3R-MoSe₂ (R3m, no. 160), 2D slab, 1L nanosheet; PET-OMAD-S+D3(BJ) (machine-learned potential); cleaving energy 0.87 J m-2
LaYO₃ (P3m1, no. 156), lead atom occupying an yttrium lattice site (Pb(Y)), 1 in every 6 substituted; HSE06@PBE; calculated largest energy gap near the Fermi level 3.589 eV; calculated HOMO-LUMO gap 0.825 eV; total spin moment per cell 1 μB; largest single-site spin moment (m_max) 0.183 μB
HfTi3N4 (P4/mmm); PBEsol; a-axis lattice constant 3.046 Å; cell length c 8.557 Å
InGaO2, sheet; PBE (remark: doubtful); electron affinity χ 6.56 eV
Si2N2O (Cmc21), (110) surface, 9.4 Å film; PBE0@PBE; calculated bandgap 5.92 eV
MoReS₄ (P1̄, no. 2), phosphorus atom occupying a sulfur lattice site (P(S)) (site 3 of 4), 1 in every 16 substituted; PBE+D3(BJ); N(E) within ~0.4 eV of EF 0.364 states/eV per atom
ThHf₂O₆ (P3̄1m, no. 162), neutral native hafnium interstitial (Hfᵢ), 27-atom host supercell; HSE06; calculated largest energy gap near the Fermi level 4.208 eV; calculated HOMO-LUMO gap 0.906 eV; total spin moment per cell 2 μB; largest single-site spin moment (m_max) 0.738 μB
Ti₂VW₃N₆ (Imm2, no. 44); LAK (remark: doubtful: it includes the strain energy of another functional's geometry); E_form -0.99 eV atom⁻¹
FeNi₃B₄ (Amm2, no. 38); SevenNet-l3i5 (machine-learned potential) (remark: doubtful: it relaxed to a cell whose proportions differ from the given one's by over 8%); E_form -0.29 eV atom⁻¹
In₂TeSe (R3m, no. 160), 2D slab, 1L nanosheet; PBE+D4; calculated bandgap 1.17 eV
fluorite-type Al₂Cu, (111) face, 13.2 Å thick; PBEsol; surface energy γ 1.40 J m-2
Zn₅S₄Se (R3m, no. 160); PET-OMat-S (machine-learned potential); E_form -0.79 eV atom⁻¹